Simulation summary

With HSE06 on r2SCAN geometries, we obtain for a Ga atom (bonded to 4 O; 3.76 Å from the defect) at an O vacancy holding one H (charge -1; as H on metal; the missing O was bonded to 1 In and 3 Zn; nearest metals Zn at 1.7 Å, Zn at 1.9 Å, Zn at 2.6 Å, In at 3.1 Å and Ga at 3.3 Å) in am-InGaZnO4 (remark: such values missed their lab check; a learned potential made the glass; metals trap two of the electrons, and in HSE06 such forms are almost never as stable as charge +1) a gallium-71 quadrupolar coupling C_Q of 16.5 MHz.